According to PET-OMAD-S (machine-learned potential), Ag2Sc2S3Se in C2 (-2% (001) biaxial strain) has an elastic strain energy of 2.571 meV per atom and an avg. in-plane stress (+ = tension) of -0.818 GPa. According to hybrid DFT (HSE06), B5N3As2 in Imm2 (remark: doubtful: it includes the strain energy of another functional's geometry) has a formation energy from the elements of -0.26 eV/atom.